Simulation summary

gaseous SiOCl, name: chlorooxosilicon
functional: binary-encounter-Bethe (BEB) theory on G0W0 levels//ωB97X-D3(BJ)
remark: this method missed its lab check
σ_max (total electron-impact ionization): 7.81 Å²

hydroxylated Al₂O₃(0001) of the α phase, with 15.3 bridging OH groups per nm², reaction O-H* + O-La(OH)2* → (O)2La(OH)* + H2O (condensation; following O-H* + LaCp3 → O-La(C5H5)2* + CpH and then O-La(C5H5)2* + H2O → O-La(C5H5)(OH)* + CpH and then O-La(C5H5)(OH)* + H2O → O-La(OH)2* + CpH; the grafted La is bonded to one O and two OH of the surface), in-plane supercell area of 1.37 nm²
functional: rev-vdW-DF2//r2SCAN+rVV10
remark: not checked against measurements
activation energy Ea: 0.57 eV
reverse barrier height measured from the adsorbed product state: 0.08 eV
effective barrier with desorption included (largest climb from any state to a later one along the reaction path): 1.49 eV

Si(100)-(2×1), with one F on each dimer atom, etch step (*Si)2(*SiF)SiF + F(g) → (*Si)(*SiF)SiF2 + *Si• (F• breaking the Si-Si back bond; biaxially strained by -2%), 1.14 nm² cell
functional: r2SCAN+rVV10
remark: its electronic state is in doubt
length of the Si–F bond formed in the reaction, in the product geometry: 1.63 Å

amorphous InGaZnO₄ with 6.9 OH/nm², band of the rock of CH3 bonded to Ga (the higher in wavenumber of 2 such; 2 modes per cell) at the reacting site before the step O-GaMe2* + H2O → O-GaMe(OH)* + CH4 (earlier: GaMe3 binds at O-H and loses Me as CH4), in-plane cell area of 1.2 nm²
functional: PBEsol
remark: not checked against measurements; one small patch, and a learned potential made the glass; noisy force constants
per-cell infrared absorption intensity for light polarized normal to the surface: 24 km/mol

bare wurtzite ZnO(10-10), reaction BCl3 → BCl2* + Cl* (dissociative adsorption), in-plane supercell area of 1.34 nm²
functional: HSE06-D3(BJ)//r2SCAN+rVV10
remark: not checked against measurements
adsorption energy prior to reaction (negative values indicate binding): -2.74 eV
E_rxn of the product vs. separated reactants: -3.04 eV

gaseous Zn(acac)2, name: bis(acetylacetonato)zinc
functional: G0W0@ωB97X-D3(BJ)//ωB97X-D3(BJ)
remark: not checked against measurements
BE of occupied level 26 (levels counted from the highest, degeneracies grouped): 23.9 eV
BE of occupied level 27 (levels counted from the highest, degeneracies grouped): 24.6 eV
BE of occupied level 28 (levels counted from the highest, degeneracies grouped): 31.4 eV

one additional Co atom in a low-density amorphous SiO₂ network, -1 charge state, Fermi level at the middle of the gap, averaged over supercells using the most stable site in each
functional: HSE06 on r2SCAN geometries
remark: not checked against measurements; the glass is a bond-switching model
dissolution energy with respect to a free Co atom: 1.66 eV

single Al adatom on a WSe₂ monolayer
functional: PBEsol
remark: the same calculation in r2SCAN+rVV10 missed its lab check on barriers; the program warned about an electronic state
surface migration energy by the hopping mechanism, easiest direction: 0.235 eV

the reaction HCl* → Cl* + H* on Al-terminated D023-ZrAl3(110)
functional: r2SCAN+rVV10//rev-vdW-DF2
remark: the same calculation in rev-vdW-DF2 missed its lab check
activation barrier relative to the adsorbed reactant: 0.10 eV
ETS − E(gas-phase reactant): -0.15 eV

the aqueous oxidation of the Ge-Si bond of GeH2(OH)-SiH3 (a cluster model of SiGe) by H2SO5, 3 further explicit waters, etchant at 1 mol/L, its parts already together, multistep oxidation
functional: ωB97M-V/SMD//B3LYP-D4
remark: this method missed its lab check
Gibbs free energy of the reactant complex relative to the separated reactants at 25 °C: 9.9 kJ mol⁻¹
free energy ΔG_int at 25 °C of the reaction intermediate prior to bond scission relative to the free reactants: 74.2 kJ mol⁻¹
Gibbs energy of the second transition state relative to the separated reactants (Ge-O forms, Ge-Si breaks, O-O breaks and H transfer, 25 °C): 82.9 kJ/mol
relative Gibbs energy of the post-reaction complex (25 °C, separated reactants as zero): -448.1 kJ mol⁻¹

manganese substituting for Co at the Σ9 (221)[11̄0] symmetric tilt grain boundary in fluorite CoSi₂, solute concentration per unit boundary area: 0.79 nm⁻²
functional: LDA + Landauer transport
remark: the same calculation in r2SCAN missed its lab check on pure metals' clean boundaries; a lower, rearranged form isn't counted; what a magnetic solute adds depends strongly on the functional; the functionals differ on the solute's moment; may not be converged; its magnetic state is unsure
change in specific resistance relative to the clean grain boundary: -0.2 fΩ m²
resistance-area product: 1.67 fΩ m²
mean electron reflectivity: 57.9 %
G/A (Landauer): 0.3461 ×10¹⁵ S/m²

one Cl atom on free-standing graphene with a divacancy whose 4 rim atoms each carry one H, as landed
functional: RPBE-D3(0) on r2SCAN+rVV10 geometries
total magnetic moment: 1 μ_B

sinoite (disilicon dinitride oxide), nitrogen-on-oxygen antisite defect, spin-polarized, total moment 2 μB at charge state +1 and 1 μB at charge state 0, not the lowest-energy structure but a metastable one at charge state 0
functional: HISS
remark: the carrier changes its orbital on the way; such barriers missed their lab check, and real ones can be far lower
classical hole-capture energy barrier from the crossing of the configuration-coordinate curves, initial charge 0: 0.04 eV
Marcus barrier height for hole trapping at the defect with charge 0: 0.04 eV

amorphous gallium zinc oxide with an atomic Ga:Zn ratio of 1:5, Ga atom (bonded to 4 O; 3.25 Å from the defect) at an O vacancy (charge +2; the missing O was bonded to 1 Ga and 3 Zn; nearest metals Ga at 2.0 Å, Zn at 2.1 Å, Zn at 2.6 Å, Zn at 2.7 Å and Ga at 3.2 Å)
functional: r2SCAN
remark: not checked against measurements; a learned potential made the glass; without the cell's charged background, about 0.2 eV higher per unit of positive charge; with the core hole its sign may differ
initial-state contribution to the Ga 1s binding energy shift from the average over Ga atoms in the defect-free film: 0.44 eV
initial-state gallium 1s core-electron binding energy minus that of the same atom without the defect: 0.50 eV

the reaction CHCHCCHCHCO* → CHCHCCHCH* + CO* on Rh(100)
functional: rev-vdW-DF2
remark: this method missed its lab check
activation barrier relative to the adsorbed reactant: 0.55 eV

β-gallium(III) oxide [C2/m], selenium on the oxygen site, charge +3, spin 1/2, on the O site with 3 Ga at a mean 1.91 Å, about C1 symmetry, nucleus: Ga with 4 O at 1.81 to 1.89 Å, 3.1 Å from the atom with the most spin
functional: DD-PBE0 on HSE06 geometries
remark: this charge is never the stable one; the isotropic part lacks core polarization
⁶⁹Ga isotropic hyperfine coupling: -22.3 MHz
axial hyperfine coupling constant b of ⁶⁹Ga (with A∥ = a + 2b): 0.42 MHz